Q: What does r2SCAN meta-GGA give for LiN2 (P63/mmc, No. 194)?
A: The formation energy is -0.3 eV per atom.

Q: What does r²SCAN+rVV10 give for BaGa2Te4 (I-4, No. 82)?
A: The magnetic moment is 0.0 μB per atom.